formula & system & method & remark & out-of-plane IR intensity per cell [km/mol] \\
\hline
α-cristobalite SiO2(101) with 4.9 single silanols per nm² & band of the Ru-C stretch of CH bonded to two C and Ru (one mode per cell) at the reacting site before the step O-Ru(C5H5)* + H2O + H2O → O-Ru(OH)* + CpH + H2O (earlier: RuCp2 binds at O-H and loses Cp as CpH), 1.6 nm² cell & rev-vdW-DF2 & not checked against measurements; less sure, as it couples to atoms that were held & 0.1 \\